Computed values

zinc-blende GaP (F-43m, #216), oxygen substitutional on phosphorus complexed with a gallium monovacancy, defect charge 0, point group C3v | r²SCAN | mean O–Ga distance over 3 neighbors of the defect O atom in a 64-site cell with one k-point: 1.994 Å | total magnetic moment (spin contribution): 2 μ_B
zinc-blende AsGa, oxygen substitutional on arsenic complexed with a tin substitutional on gallium, defect charge 0, point group C3v | RPBE at r²SCAN's lattice | mean O–Ga distance over 3 neighbors of the defect O atom in a 64-site cell with one k-point: 2.023 Å